Within ωB97M(2) with measured sublimation enthalpies and rev-vdW-DF2's formation energy of the solid, the reaction Co(acac)2(g) + Si2H6(g) → CoSi2(s) + 3 C2H2(g) + 4 CO(g) + 7 H2(g) (acac: acetylacetonate) (remark: the same calculation in ωB97M-V missed its lab check) is found to have a reaction enthalpy at 298 K of 8.78 eV. An O atom (bonded to 2 In and 1 Ga; 3.16 Å from the defect) at an O vacancy (charge +2; the missing O was bonded to 3 In and 1 Ga; nearest metals In at 2.0 Å, Ga at 2.2 Å, In at 2.4 Å, In at 2.8 Å and Zn at 3.5 Å) in InGaZnO4 in a low-density amorphous state at 4.75 g/cm³ was studied in HSE06 on r²SCAN geometries (remark: such values missed their lab check; a learned potential made the glass), where its quadrupole coupling C_Q of ¹⁷O equals 4.72 MHz. gaseous CH2FO (name: fluoromethoxy radical) was studied in ωB97X-D3(BJ), where its C-F distance equals 1.384 Å, its C-H bond length equals 1.107 Å and its C-O distance equals 1.315 Å. Within r²SCAN + spin-orbit coupling, AgInLi2 [F-43m] (remark: not checked against measurements) is found to have a ballistic conductance per area (across the (001) plane) of 0.769 ×10¹⁵ S/m², a ballistic conductance per area (across the (110) plane) of 0.749 ×10¹⁵ S/m², a ballistic conductance per area (across the (111) plane) of 0.773 ×10¹⁵ S/m² and a ballistic conductance per area (mean over all planes) of 0.763 ×10¹⁵ S/m². A C atom (bonded to 3 H and Al; one of 2 alike) of intact adsorbed AlMe2Cl on Mo(110)-(2×1) with 0.5 ML of O in threefold hollow sites (adsorbate coverage of 0.89 per nm²) was studied in PBEsol ΔSCF on r²SCAN+rVV10 geometries (remark: its lab check passed, but had no case like this; at best metastable, as a reacted form is lower), where its core-level C 1s binding energy (from the Fermi level, calibrated to one measured line) equals 283.38 eV. the elementary step SiCl4* → SiCl3* + Cl* over the silicon-terminated (021) facet of C49-phase TiSi2 (axis convention a < c < b) was studied in optB88-vdW//rev-vdW-DF2 (remark: the same calculation in rev-vdW-DF2 missed its lab check; DFT didn't follow the whole path), where its activation barrier from the adsorbed reactant equals 0.56 eV and its energy of the transition state relative to the gas-phase reactant equals 0.10 eV. Within PBE0-D3(BJ)//ωB97X-D3(BJ), gaseous NiF (name: nickel monofluoride) (remark: not checked against measurements; not a one-electron transition, so may not be a spectrum's first strong band) is found to have a vertical electron affinity of 1.47 eV. Within HSE06 on r²SCAN+rVV10 geometries, silicon replacing hafnium paired with a vacancy of oxygen at the 180-degree domain wall on (010) in polar orthorhombic (Pca21) HfO2 (Pbca-like wall with tetragonal mode reversed and polar layers in registry, q = 0, defect pair at (0, 0, 0) and (0.25, -0.25, 0.25) in the nonpolar parent cell, 3-fold coordinated O site, one pair per 53 Å² of wall) (remark: not checked against measurements) is found to have a binding energy to the wall (positive if they attract) of -0.021 eV and a size of its energy difference between the two domains of 0.000 eV. the gas-phase dissociation of the weakly bound complex SnCl2(NH3)⁻ into SnCl(NH3) and Cl⁻ was studied in ωB97M-V//ωB97X-D3(BJ) (remark: not checked against measurements), where its dissociation energy at 0 K equals 1.54 eV. Within optB88-vdW//rev-vdW-DF2, the reaction Ti(N(CH3)2)2* + H* → Ti(N(CH3)2)* + HN(CH3)2* on N/Ti-terminated TiN(100) (remark: the same calculation in rev-vdW-DF2 missed its lab check; the saddle is only one stage's, and another may be higher; DFT didn't follow the whole path) is found to have an activation barrier from the separately adsorbed reactants of 1.75 eV. Mn replacing Si in beta-trisilicon tetranitride (charge state -2, 5 unpaired electrons, free-carrier scattering neglected, defect concentration 1 × 10²⁰ cm⁻³) was studied in HSE06 (partly with r²SCAN force constants) + T-matrix and Boltzmann transport (remark: the same calculation in r2SCAN missed its lab check on dopants that give free carriers; the defect's scattering is probably a little low; leaves out scattering by the defect's spin or reorientation; this method makes the pure crystal's conductivity far too high), where its mean phonon-defect scattering rate from the force-constant change alone (2 THz) equals 1.2 ns⁻¹, its mean phonon-defect scattering rate from the force-constant change alone (3 THz) equals 17 ns⁻¹, its mean phonon-defect scattering rate from the force-constant change alone (4 THz) equals 33 ns⁻¹, its mean phonon-defect scattering rate from the force-constant change alone (6 THz) equals 250 ns⁻¹, its mean phonon-defect scattering rate from the force-constant change alone (8 THz) equals 190 ns⁻¹ and its mean phonon-defect scattering rate from the force-constant change alone (12 THz) equals 140 ns⁻¹. W_3/SiO2(101) (α-cristobalite, 4.9 NH2 nm⁻²) (lowest-energy structure found, unreacted with the surface) was studied in DFT-PBEsol (remark: the same calculation in r2SCAN+rVV10 missed its lab check; rests on an intact structure that is metastable against reacting with the surface; the surface is metastable, as it has a lower form), where its energy per atom relative to the bulk metal equals 4.60 eV and its binding energy per atom against free atoms (positive if bound) equals 4.55 eV. Within ωB97M-V/SMD//B3LYP-D4 with no outer waters, aqueous [Bi(C2H3N3)(OH)(H2O)4]²⁺ (pentagonal pyramidal, singlet, ligand bound by 1 ring N, protonated at ring N; ligand, in any protonation state: 1,2,4-triazole) is found to have an intrinsic atomic orbital charge on Bi of 1.77 e, an intrinsic atomic orbital charge on the 1,2,4-triazole ligand of 0.29 e, a mean intrinsic atomic orbital charge per water ligand of 0.12 e, an intrinsic atomic orbital charge on the hydroxide ligand of -0.53 e and an intrinsic atomic orbital charge on the most positive H of 0.433 e. Within r²SCAN-D4/SMD//B3LYP-D4, the aqueous cleavage of the Sb-O bond of Sb(OH)2-OSb(OH)2 (a cluster model of the native oxide of a III-V compound of Sb) by HF with H3O⁺ (explicit solvation by 3 extra waters, 1 molar etchant in preassociated form, associative channel) (remark: this method missed its lab check; no saddle was found, so a constrained structure stands in for it) is found to have a Gibbs energy of the first transition state relative to the separated reactants (Sb-F forms and H transfer, 25 °C) of 23.6 kJ/mol and a Gibbs energy of the third transition state relative to the separated reactants (Sb-O breaks, 25 °C) of -7.6 kJ/mol. HF attack on a GeH(SiH3)2-SiH3 cluster representing SiGe with Ge–Si bond rupture in aqueous medium (direct mechanism with no adduct intermediate, 3 additional explicit waters, etchant concentration 1 mol/L) was studied in ωB97M-V/SMD//B3LYP-D4 (remark: this method missed its lab check), where its electronic energy of the reactant complex relative to the separated reactants equals -18.8 kJ/mol, its electronic energy of the transition state relative to the separated reactants (Ge-F forms, Ge-Si breaks and 4 H transfers) equals 143.0 kJ/mol and its electronic energy of the product complex relative to the separated reactants equals -17.4 kJ/mol. Within transition-state theory on rev-vdW-DF2//r²SCAN+rVV10, the reaction Si-H* + B2H6 → Si-B2H5* + H2 on Si(110), with one H on each top Si atom (1.25 nm² cell, gas at 10 Pa) (remark: this method missed its lab check on sticking probabilities; a lower path may exist) is found to have a Arrhenius activation energy of the reaction from the adsorbed state (250 °C) of 1.59 eV, a log10 of the rate constant of the reaction from the adsorbed state in s⁻¹ (250 °C) of -3.7, a log10 of the reverse rate constant in s⁻¹ (250 °C) of 8.8 and a log10 of the reaction probability per collision (250 °C) of -17.1.